When AgCs5PoO2 (P4/mmm) is calculated with r2SCAN+rVV10, the electron mass (in the ab plane) is 0.93 m_e and the electron mass (along c) is 0.40 m_e. We ran r2SCAN+rVV10 on CuLaSrSe3 (Pnma) and found that its electron mass (along b) is 0.41 m_e, its electron mass (along a) is 1.0 m_e and its electron mass (along c) is 1.0 m_e. When U3CdCs2S8 (R3m) is calculated with r2SCAN+rVV10, the electron mass (in the ab plane) is 1.8 m_e. When Nb2Ac5O12 (C2/m) is calculated with DFT-r2SCAN, the electron mass (along b) is 2.3 m_e.